Crystal; Space group; System; Method; Remark; A_iso(⁶⁹Ga) [MHz]; b(⁶⁹Ga) (axial hf term, A∥ = a + 2b) [MHz]
wurtzite GaN; P63mc; Ca replacing Ga neighboring the H interstitial, charge +1, spin 1/2, about C1 symmetry, nucleus: Ga with 4 N at 1.91 to 1.98 Å, 1.98 Å from the atom with the most spin; r2SCAN on HSE06 geometries; "the isotropic part lacks core polarization; in a test radical the isotropic part was over 25% off the all-electron value"; -80.8; 1.55
zinc-blende GaP; -; N replacing P neighboring the H interstitial, charge 0, spin 1/2, about C3v symmetry, nucleus: Ga with 1 H at 2.12 Å and 3 P at 2.33 Å, with the most spin; HSE06 hybrid DFT; the isotropic part lacks core polarization; 1119; 110
monoclinic Ga2O3; -; Cl replacing O neighboring Li replacing Ga, charge +1, spin 1, on the Ga site with 4 O at a mean 1.84 Å and the O site with 3 Ga at a mean 1.91 Å, about Cs symmetry, nucleus: Ga with 4 O at 1.83 to 1.86 Å, 3.19 Å from the atom with the most spin, mean of 2 alike; HSE06 hybrid DFT; the isotropic part lacks core polarization; -10.6; 0.31
ZnGaInO4; P2/m; N replacing O neighboring W replacing In, Ga and Zn ordered in rows, charge +1, spin 1/2, on the In site with 6 O at a mean 2.19 Å and the O site with 1 Ga and 3 In at a mean 2.15 Å, about Cs symmetry, nucleus: Ga with 4 O at 1.88 to 2.08 Å and 1 N at 2.04 Å, 3.48 Å from the atom with the most spin; HSE06 hybrid DFT; "sensitive to the k-mesh; rough, as it's sensitive to the k-mesh; the isotropic part lacks core polarization"; 2.80; -0.62
ZB GaAs; -; vanadium replacing Ga, charge 0, spin 1, about Td symmetry, nucleus: Ga with 4 As at 2.45 to 2.46 Å, 4.02 Å from the atom with the most spin, mean of 12 alike; PBEsol on HSE06 geometries; the isotropic part lacks core polarization; 41.3; 0.88